Compound  Space group  System  Theory  λe-ph  Conduction-electron mean free path at room temperature [nm]
AlGa₂N₂P  P3m1  biaxially strained by +1% in the (11-20) plane  DFT (PBEsol)  0.243  17.57
NbW₃  Pmm2  -  DFT (r2SCAN)  0.687  3.528
Cd2Y  Fd-3m  on the lattice of Mg2Y  DFT (r2SCAN)  0.663  2.981
SnPtZn  F-43m  in the unit cell of MgPtSn  DFT (r2SCAN)  0.531  9.777